Simulation summary

Crystal	System	Method	Remark	log10 of the site-normalized net reaction rate in s⁻¹ at 150 °C, with competing channels neglected	log10 of the site-normalized net reaction rate in s⁻¹ at 250 °C, with competing channels neglected	log10 of the site-normalized net reaction rate in s⁻¹ at 350 °C, with competing channels neglected	log10 of the site-normalized net reaction rate in s⁻¹ at 450 °C, with competing channels neglected
dehydrated surface of amorphous SiO2 bearing strained, exposed Si centers and 1.4 free OH groups per square nanometer	reaction PH2(tBu) → PH(tBu)* + H* (opening one of the surface's Si-O bonds; PH2(tBu) = (tert-butyl)phosphine), 1.45 nm² slab cell, gas phase at 10 Pa	transition-state theory on ωB97M-V//r2SCAN+rVV10	r2SCAN+rVV10 missed its lab check on sticking probabilities; one patch of a glass that a learned potential made; the product can fall back, so it assumes a further step that takes 1 s; the slab has a lower form; with estimated vibrations	-5.9	-7.1	-8.1	-8.7